crystal, system, theory, remark, result
hydrolysis of the Si–N bond in the SiCN cluster model Si(NH2)3-NHCH3 by H2O in aqueous solution, associative reaction in pure water with 3 more waters included explicitly, DLPNO-CCSD(T)/CBS//B3LYP-D4 plus ωB97M-V/SMD solvation, this method missed its lab check; ωB97M-V's Si-N barriers are far below those from measured etch rates, Gibbs free energy of activation ΔG‡ at 25 °C for the greatest climb from the reactants or any previously reached minimum 70.5 kJ/mol; base-10 logarithm of the per-bond Eyring rate (s⁻¹) in neat water at 25 °C 0.4
aqueous cleavage of the Si-O bond of Si(OSiH3)2(SiH3)-OSiH3 (a cluster model of silicon's native oxide) by HF, "3 additional explicit water molecules, 1 M etchant, associative mechanism", r²SCAN-D4/SMD//B3LYP-D4, this method missed its lab check, Gibbs free energy of activation ΔG‡ at 25 °C for the greatest climb from the reactants or any previously reached minimum 50.6 kJ/mol; lg(k/s⁻¹) per bond from Eyring theory at 25 °C and c(etchant) = 1 mol/L 3.9
aqueous cleavage of the Si-Si bond of SiH2(OH)-SiH2CH3 (a cluster model of carbon-doped silicon) by OH⁻, "extra explicit waters: 3, etchant: 1 M, mechanism: associative, path: alternative to the lowest found", DLPNO-CCSD(T)/CBS//B3LYP-D4 plus ωB97M-V/SMD solvation, this method missed its lab check, Gibbs free energy of activation ΔG‡ at 25 °C for the greatest climb from the reactants or any previously reached minimum 63.1 kJ/mol
aqueous Si-N bond scission in Si(NH2)(OH)2-NH2 (a cluster representing silicon nitride) by HF in the presence of H3O⁺, "reactants plus 3 explicit H2O, preformed etchant complex conc. 1 M, associative mechanism, alt. to lowest path found", DLPNO-CCSD(T)/CBS//B3LYP-D4 plus ωB97M-V/SMD solvation, this method missed its lab check; ωB97M-V's Si-N barriers are far below those from measured etch rates, Gibbs free energy of activation ΔG‡ at 25 °C for the greatest climb from the reactants or any previously reached minimum 49.2 kJ/mol
Si-N bond breaking by HF(aq) in a cluster model of polysilazane or H-rich silicon nitride (SiH3-NHSiH3), "3 additional explicit water molecules, 1 M etchant, associative mechanism", ωB97M-V/C-PCM//B3LYP-D4, this method missed its lab check; ωB97M-V's Si-N barriers are far below those from measured etch rates, Gibbs free energy of activation ΔG‡ at 25 °C for the greatest climb from the reactants or any previously reached minimum 65.6 kJ/mol; lg(k/s⁻¹) per bond from Eyring theory at 25 °C and c(etchant) = 1 mol/L 1.3
aqueous-phase scission of the silicon–oxygen bond in Si(OSiH3)(OH)2-OSiH3 (a molecular model for SiO2) by H2O2 (whose oxygen–oxygen bond stays intact), "3 additional explicit water molecules, 1 M etchant, associative mechanism", DLPNO-CCSD(T)/CBS//B3LYP-D4 plus ωB97M-V/SMD solvation, this method missed its lab check, Gibbs free energy of activation ΔG‡ at 25 °C for the greatest climb from the reactants or any previously reached minimum 92.3 kJ/mol; lg(k/s⁻¹) per bond from Eyring theory at 25 °C and c(etchant) = 1 mol/L -3.4
"reaction Si(SiH3)F2-SiH3 + H3PO4 (Si-Si cleavage, aqueous, Si cluster model)", "3 additional explicit water molecules, 1 M etchant, associative mechanism", LC-ωPBE-D3(BJ)/SMD//B3LYP-D4, this method missed its lab check, Gibbs free energy of activation ΔG‡ at 25 °C for the greatest climb from the reactants or any previously reached minimum 103.0 kJ/mol; lg(k/s⁻¹) per bond from Eyring theory at 25 °C and c(etchant) = 1 mol/L -5.3
the aqueous cleavage of the Si-O bond of SiF3-OSi(OH)2F (a cluster model of SiO2) by F⁻, "3 further explicit waters, etchant at 1 mol/L, associative path", PBE0-D3(BJ)/SMD//B3LYP-D4, this method missed its lab check, Gibbs free energy of activation ΔG‡ at 25 °C for the greatest climb from the reactants or any previously reached minimum 49.1 kJ/mol; lg(k/s⁻¹) per bond from Eyring theory at 25 °C and c(etchant) = 1 mol/L 4.2
HF attack on a Si(NH2)3-NHBH2 cluster representing SiBN with Si–N bond rupture in aqueous medium, "3 additional explicit water molecules, 1 M etchant, associative mechanism", DLPNO-CCSD(T)/CBS//B3LYP-D4 plus ωB97M-V/SMD solvation, "this method missed its lab check; probably overstates the barrier, as another protonated group would leave first; ωB97M-V's Si-N barriers are far below those from measured etch rates", Gibbs free energy of activation ΔG‡ at 25 °C for the greatest climb from the reactants or any previously reached minimum (whether or not on the path) 99.3 kJ/mol; lg(k/s⁻¹) per bond from Eyring theory at 25 °C and c(etchant) = 1 mol/L -4.6
aqueous Si-N bond scission in Si(NHSiH3)3-NH2 (a cluster representing silicon nitride) by H3PO4 in the presence of H3O⁺, "with 3 extra water molecules treated explicitly, 1 mol L⁻¹ preassembled etchant, via an associative pathway", PBE0-D3(BJ)/SMD//B3LYP-D4, this method missed its lab check; ωB97M-V's Si-N barriers are far below those from measured etch rates, Gibbs free energy of activation ΔG‡ at 25 °C for the greatest climb from the reactants or any previously reached minimum 17.6 kJ/mol; common logarithm of the transition-state theory (TST) rate per bond per second with 1 molar pre-associated etchant at 25 °C 9.7
H3O⁺-promoted acid hydrolysis of the Si-F bond of the halogen-etched Si model cluster SiH(SiH3)2-F in water, "3 additional explicit water molecules, 1 M etchant, associative mechanism", LC-ωPBE-D3(BJ)/SMD//B3LYP-D4, "this method missed its lab check; probably too high, as the hydronium must stay beside the bond", Gibbs free energy of activation ΔG‡ at 25 °C for the greatest climb from the reactants or any previously reached minimum 85.9 kJ/mol; lg(k/s⁻¹) per bond from Eyring theory at 25 °C and c(etchant) = 1 mol/L -2.3
"reaction of NH2OH, via its O atom, with the SiO2 cluster model Si(OH)F2-OSiH3 that breaks the Si–O bond in aqueous solution", "extra explicit waters: 3, etchant: 1 M, mechanism: associative, path: alternative to the lowest found", PBE0-D3(BJ)/SMD//B3LYP-D4, this method missed its lab check, Gibbs free energy of activation ΔG‡ at 25 °C for the greatest climb from the reactants or any previously reached minimum 77.4 kJ/mol